{"compound": "α-quartz GeO2", "space_group": "P3121", "system": "N on O's site next to N on O's site, charge -1, spin 1/2, about C1 symmetry, nucleus: Ge with 3 O at 1.74 to 1.76 Å and 1 N at 1.81 Å, 1.81 Å from the atom with the most spin", "method": "PBEsol on HSE06 geometries", "remark": "this charge is never the stable one", "nuclear quadrupole coupling constant CQ of ⁷³Ge [MHz]": 24.5, "N↑ − N↓ in the atom's Voronoi cell [electrons]": 0.002}